Calculated properties

α-cristobalite SiO₂(101) at a hydroxyl coverage of 4.9 nm⁻² (one OH per silanol Si), reaction O-Si(OEt)3* + N2H4 → O-Si(OEt)2(NHNH2)* + EtOH (co-reactant's ligand exchange; following O-H* + Si(OEt)4 → O-Si(OEt)3* + EtOH; the grafted Si is bonded to one O of the surface), 1.63 nm² surface cell by r2SCAN+rVV10 → vacuum-referenced highest occupied level of the reacted slab once any volatile product has desorbed -6.45 eV, slab LUMO energy relative to vacuum after the reaction step (any gaseous product removed) -0.83 eV, shift in the cell's dipole toward the vacuum after the step and purge of any gaseous product, referenced to the pre-step surface 0.26 e Å
Si₀.₅Ge₀.₅(100)(2×1) with two H per dimer (one on each atom), etch step (*Ge)(*Si)(*SiH)GeH + H2O(g) → (*Ge)(*Si)GeH(OH) + *SiH2 (H2O breaking the Ge-Si dimer bond), initial d(Ge–H) = 1.54 Å, d(Ge–Si) = 2.40 and 2.46 Å, d(Ge–Ge) = 2.44 Å at the reacting Ge, cleaved bond 2.46 Å, cell area 1.22 nm² by r2SCAN+rVV10 (remark: its k-points omit Γ, so the gap may be too wide; one random arrangement of the alloy) → highest occupied level of the slab relative to the vacuum level before reaction -5.06 eV, lowest unoccupied orbital energy of the initial slab on the absolute vacuum scale -3.38 eV
β-Si3N4(0001) with 6.0 NH2 and 6.0 NH per nm², reaction N-H* + N-Zr(C5H5)(NMe2)2* → (N)2Zr(C5H5)(NMe2)* + HNMe2 (later ligand exchange; following N-H* + ZrCp(NMe2)3 → N-Zr(C5H5)(NMe2)2* + HNMe2; the grafted Zr is bonded to one NH of the surface), 1.50 nm² cell by r2SCAN+rVV10 → highest occupied level of the slab relative to the vacuum level before the reaction -4.34 eV, position of the initial slab's lowest empty electronic state relative to E_vac -0.77 eV
Si(111), with one H on each top Si atom, etch step Br2(g) → Br (on a further Si) + Br (on a further Si), with the surface's Si-Si parted, and Si-H formed (the first reaction of Br2 near the Ge-Si back bond of (*Si)GeBr3), 1.15 nm² cell by r2SCAN+rVV10 (remark: its k-points omit Γ, so the gap may be too wide) → highest occupied level of the slab relative to the vacuum level before reaction -5.66 eV, lowest unoccupied orbital energy of the initial slab on the absolute vacuum scale -4.23 eV